{"formula": "Hf3K2O9Zr", "sg": "C2/m", "xc": "DFT-r2SCAN", "ρ [g/cm³]": 5.99, "energy of cohesion [eV per atom]": 6.80}
{"formula": "RhSiTa", "sg": "Pnma", "xc": "DFT-PBE", "ρ [g/cm³]": 11.71, "energy of cohesion [eV per atom]": 6.98, "D(E_F) [per eV per atom]": 0.20}
{"formula": "CN2Ni", "sg": "R-3m", "xc": "r2SCAN+rVV10", "ρ [g/cm³]": 4.22, "ΔE vs. competing phases [meV per atom]": 31, "energy of cohesion [eV per atom]": 5.55}
{"formula": "full-Heusler Ru2SiTi", "xc": "DFT-r2SCAN", "ρ [g/cm³]": 8.72, "ΔE vs. competing phases [meV per atom]": -141, "energy of cohesion [eV per atom]": 6.45}